Calculated properties

Calculations on CaAl2Se2Te2 (Cccm) with DFT-r2SCAN yield a ΔEf of -1.14 eV atom⁻¹.

Calculations on a δ-Mn2GeO4(010) slab (4.6 Å thick layer) with DFT-PBEsol (remark: not the ground state) yield an electronic density of states near the Fermi level (within about 0.2 eV) of 0.382 states/eV per atom and a degree of spin polarisation around EF of 40.44 %.